LaNi2Zn9 (space group I41/amd); DFT-r2SCAN; zinc 3d occupation number per atom: 10; Zn 3d-band center vs. E<sub>F</sub> (occupied states): -7.43 eV
Sr3Pd6In2 (space group Im-3m); DFT-r2SCAN; palladium 4d occupation number per atom: 9.5; Pd 4d-band center vs. E<sub>F</sub> (occupied states): -2.74 eV; indium 5s occupation number per atom: 1.4; In 5s-band center vs. E<sub>F</sub> (occupied states): -5.82 eV; indium 5p occupation number per atom: 2.2; In 5p-band center vs. E<sub>F</sub> (occupied states): -2.83 eV
Ir<sub>3</sub>FeCa<sub>2</sub>Si<sub>4</sub> (space group P-4m2); DFT-r2SCAN; iron 3d occupation number per atom: 6.9; Fe 3d-band center vs. E<sub>F</sub> (occupied states): -2.22 eV; iridium 5d occupation number per atom: 8.3; Ir 5d-band center vs. E<sub>F</sub> (occupied states): -3.47 eV; silicon 3p occupation number per atom: 3.0; Si 3p-band center vs. E<sub>F</sub> (occupied states): -4.07 eV
GaRh<sub>5</sub>Y<sub>6</sub> (space group Immm); DFT-r2SCAN; yttrium 4d occupation number per atom: 2.0; Y 4d-band center vs. E<sub>F</sub> (occupied states): -2.41 eV; rhodium 4d occupation number per atom: 8.4; Rh 4d-band center vs. E<sub>F</sub> (occupied states): -2.40 eV; gallium 4s occupation number per atom: 1.2; Ga 4s-band center vs. E<sub>F</sub> (occupied states): -6.54 eV
AlZnIr<sub>2</sub>Mn<sub>2</sub>Ti<sub>2</sub> (space group P-4m2); DFT-r2SCAN; titanium 3d occupation number per atom: 3.0; Ti 3d-band center vs. E<sub>F</sub> (occupied states): -2.30 eV; manganese 3d occupation number per atom: 5.6; Mn 3d-band center vs. E<sub>F</sub> (occupied states): -3.05 eV; iridium 5d occupation number per atom: 8.1; Ir 5d-band center vs. E<sub>F</sub> (occupied states): -3.32 eV
Al<sub>2</sub>Pd<sub>9</sub>Te (space group P4/mmm); DFT-r2SCAN; palladium 4d occupation number per atom: 9.3; Pd 4d-band center vs. E<sub>F</sub> (occupied states): -2.80 eV; aluminum 3p occupation number per atom: 1.9; Al 3p-band center vs. E<sub>F</sub> (occupied states): -3.90 eV; tellurium 5s occupation number per atom: 1.8; Te 5s-band center vs. E<sub>F</sub> (occupied states): -12.40 eV
C<sub>2</sub>H<sub>2</sub>O<sub>4</sub>Pb (space group P2<sub>1</sub>2<sub>1</sub>2<sub>1</sub>); r²SCAN+rVV10; lead 6s occupation number per atom: 1.9; mean energy of the filled lead 6s states measured from the valence band edge: -5.29 eV; lead 6p occupation number per atom: 0.9; mean energy of the filled lead 6p states measured from the valence band edge: -4.07 eV; hydrogen 1s occupation number per atom: 0.8; mean energy of the filled hydrogen 1s states measured from the valence band edge: -6.08 eV
Sn<sub>4</sub>Ba (space group Cmcm); DFT-r2SCAN; barium 5p occupation number per atom: 6.0; Ba 5p-band center vs. E<sub>F</sub> (occupied states): -13.69 eV; tin 5s occupation number per atom: 1.6; Sn 5s-band center vs. E<sub>F</sub> (occupied states): -6.84 eV; tin 5p occupation number per atom: 2.7; Sn 5p-band center vs. E<sub>F</sub> (occupied states): -2.57 eV